Computed values

r2SCAN run on HoOH in No. 216, (110)-oriented surface, slab thickness = 3.7 Å finished: magnetic moment per atom = 1.33 μ_B/atom
HISS run on CaZr5N6 in C2/m, (010) surface, 14.6 Å film finished: near-Fermi-level density of states (DOS, window half-width ≈ 0.2 eV) = 0.254 states/eV per atom
PBEsol run on CaZn2Sn2 in No. 129 finished: near-Fermi-level density of states (DOS, window half-width ≈ 0.4 eV) = 0.240 states/eV per atom
HISS run on HfZrCuSi4 in No. 63, (001)-oriented surface, slab thickness = 9.1 Å finished: near-Fermi-level density of states (DOS, window half-width ≈ 0.2 eV) = 0.331 states/eV per atom
PBEsol+DMFT run on FePdTe4 in No. 10 finished: highest long-lived on-site d-electron moment in the paramagnetic (PM) phase = 0.688 μB, highest instantaneous on-site magnetic moment of the d electrons = 1.749 μB, effective mass enhancement = 1.498
vdW-DF2 run on BaSrAl4 in No. 216, neutral Ba-site vacancy (V(Ba)), 24-atom cell, μi = μi(pure element) finished: defect formation energy = 1.19 eV
vdW-DF-cx run on Ir2PdNi in No. 166 finished: near-Fermi-level density of states (DOS, window half-width ≈ 0.2 eV) = 1.349 states/eV per atom, average vF = 3.614 10⁵ m/s
TM run on ScAgGe in No. 189 finished: near-Fermi-level density of states (DOS, window half-width ≈ 0.4 eV) = 0.243 states/eV per atom